First-principles data

We ran rev-vdW-DF2 with spin-orbit coupling on an 8-layer stack of H-MoTe2 in AbA BcB CaC AbA BcB CaC AbA BcB stacking (sites lettered from the bottom, anions in capitals) (remark: not checked against measurements) and found that its valence band maximum at the K point with respect to the top-surface vacuum level is -4.956 eV, its layer-resolved VBM weight (layer 1, numbered bottom to top) is 0.00 %, its layer-resolved VBM weight (layer 2, numbered bottom to top) is 0.00 %, its layer-resolved VBM weight (layer 3, numbered bottom to top) is 0.00 %, its layer-resolved VBM weight (layer 4, numbered bottom to top) is 0.00 % and its layer-resolved VBM weight (layer 5, numbered bottom to top) is 0.00 %.
We ran r2SCAN + T-matrix and Boltzmann transport on P_N in aluminum nitride (AlN) (neutral, 1e20 defects/cm³, averaged over directions) (remark: this method missed its lab check) and found that its lattice thermal conductivity κL at 200 K is 304 W/mK, its lattice thermal conductivity κL at 400 K is 140 W/mK and its lattice thermal conductivity κL at 600 K is 94.1 W/mK.
We ran LDA on zb-Ga0.75Sc0.25N:Gd with Gd on 12.5% of cation sites (stress-free, one quasi-random Ga30Sc12Gd6N48 cell) (remark: not checked against measurements) and found that its lattice constant a is 4.638 angstrom.
We ran PBEsol on the band of the N-H stretch of weakly hydrogen-bonded NH bonded to two Si (2 modes per cell) at the reacting site before the step N-H* + Si(nPr)Cl3 → N-Si(nPr)Cl2* + HCl on β-Si3N4(0001) covered with NH2 (6.0 nm⁻²) and NH (6.0 nm⁻²) (1.5 nm² cell) (remark: not checked against measurements; rough, from few k-points) and found that its IIR per cell (in-plane, x + y) is 860 km/mol.
We ran PBEsol on r2SCAN geometries on dissolved Mn in ZrN (Fm-3m) (rich limits set by the pure elements or spontaneous vacancies, ignoring other compounds) (remark: the same calculation in r2SCAN missed its lab check) and found that its Zr-rich equilibrium activation enthalpy of diffusion via V_N, with its most stable site as the zero of energy is 3.18 eV and its equilibrium activation energy for diffusion by the N vacancy mechanism, relative to its most stable site (N-rich limit) is 12.10 eV.
When V_O in amorphous In-Ga-Zn-O (In:Ga:Zn = 5:1:3 at. ratio) (mean over sites) is calculated with HSE06 (relaxed in HSE06) (remark: a learned potential made the glass; probably too shallow; leaves out levels buried in the valence band, so may be too shallow; some of its traps are shallow in r2SCAN, and may ionise in a larger cell), the filled KS defect level vs. CBM, q = 0 is -1.08 eV.
When MoH2(cyclo[C(CHCH3)CHCHCHCH])(EtCp) adsorbed on Mo(110) is calculated with rev-vdW-DF2, the minimum Mo-Mo bond length between adsorbate and surface is 2.67 angstrom, the minimum bond length from adsorbed-species carbon to surface molybdenum is 2.15 angstrom, the minimum bond length from adsorbed-species hydrogen to surface molybdenum is 1.90 angstrom, the maximum C–C bond distance in the adsorbate is 1.52 angstrom, the d_max(Mo-C) within the adsorbate is 2.43 angstrom and the d_max(Mo-H) within the adsorbate is 2.07 angstrom.
When an O atom (bonded to 2 In and 1 Zn at 1.97 to 2.15 Å) in amorphous In-Ga-Zn oxide (In:Ga:Zn = 2:2:1) (defect-free, quenched sample 5) is calculated with LAK on r2SCAN geometries (remark: such values missed their lab check; a learned potential made the glass), the nuclear quadrupole coupling constant C_Q of ¹⁷O is 5.27 MHz.
We ran r2SCAN ΔSCF on r2SCAN+rVV10 geometries on a C atom (in CO; bonded to O, and to 3 Pt of the surface) of the adsorbed product of the step Mo(CO)6 → Mo(CO)5* + CO* on pristine Pt(111) (coverage 0.94 per nm²) (remark: not checked against measurements; the program warned about the relaxation's electronic state; the product may have lower forms) and found that its C 1s core-level shift (work function of the adsorbate-free surface added) with respect to C bound to O and Mo in gaseous molybdenum hexacarbonyl is -1.89 eV, its initial-state part of the C 1s shift (relative to C bonded to O and Mo in gaseous hexacarbonylmolybdenum, after adding the adsorbate-free surface's work function) is 0.78 eV and its final-state (screening) part of the C 1s shift (relative to C bonded to O and Mo in gaseous hexacarbonylmolybdenum, after adding the adsorbate-free surface's work function) is -2.67 eV.
When the gas-phase reaction SnCl3(NHMe) → SnCl3 + NHMe is calculated with PBE0-D3(BJ), the d_reactant(Sn-N), leaving ligand is 1.993 angstrom, the total Mayer-Wiberg bond order to the leaving ligand is 0.85, the reciprocal of the compliance constant of the bond that breaks is 277 N/m, the q_Bader(leaving ligand) in the reactant is -0.43 e and the electronic dissociation energy with fragments kept at their geometries in the reactant is 271 kJ mol⁻¹.
We ran HSE06 (relaxed in HSE06) on N on O's site in amorphous In-Ga oxide (In:Ga = 1:2) (at an O site originally bonded to Ga at 1.94 Å, Ga at 1.97 Å, In at 2.19 Å) (remark: a learned potential made the glass; not checked against measurements, and a related check on crystals missed; one site in one model) and found that its (+1/0) defect level below the bottom of the conduction band is 1.19 eV, its (0/−1) defect level below the bottom of the conduction band is 0.82 eV, its (+1/−1) defect level above the top of the valence band is 2.02 eV, its (+1/0) defect level above the top of the valence band is 1.84 eV and its (0/−1) defect level above the top of the valence band is 2.21 eV.
When AlMe3 adsorbed on bare zinc-blende ZnS(110) (coverage 0.82 per nm², intact) is calculated with r2SCAN+rVV10, the min. d(Al–Zn), adsorbate Al to surface Zn is 2.80 angstrom, the min. d(Al–S), adsorbate Al to surface S is 2.35 angstrom, the min. d(C–Zn), adsorbate C to surface Zn is 2.28 angstrom and the maximum change in Al–C bond length upon adsorption is 0.091 angstrom.
When gaseous SnH3(vinyl) (name: trihydrido(vinyl)tin) is calculated with ωB97X-D3(BJ), the Hirshfeld charge on Sn is 0.40 e, the q_Hirshfeld of each terminal H on the central Sn is -0.09 e and the Hirshfeld charge on the vinyl group is -0.13 e.
We ran r2SCAN+rVV10 on Au grown pseudomorphically on Mo(100) (3 monolayers) (remark: the slab's magnetism may be an artefact) and found that its Φ is 5.05 eV, its nearest-neighbor distance from the first layer to substrate Mo is 2.82 angstrom, its Bader partial charge per atom in the first layer is -0.44 e, its absolute Hirshfeld spin moment per atom of the top layer is 0.00 μ_B and its top-layer d-band center, εd − EF is -3.37 eV.
We ran r2SCAN+rVV10 on the removal of one surface atom as Cu(g) on S-covered Cu(110) at a coverage of 8.4 S atoms/nm², starting from the clean surface (0.72 nm² cell) (remark: not checked against measurements; a rebuilt layer, which a real surface needn't reach; an upper bound) and found that its energy cost of removal at the easiest site found, with any ligands abstracted from the surface is 4.45 eV.
We ran r2SCAN+rVV10//rev-vdW-DF2 on the dissociation of adsorbed CHCHC to adsorbed CHCC and H on Sc/Si-terminated ScSi(010) (unit cell with c < a < b) (remark: not checked against measurements; the program warned about an electronic state) and found that its reaction energy for separately adsorbed reactants and products is 0.43 eV.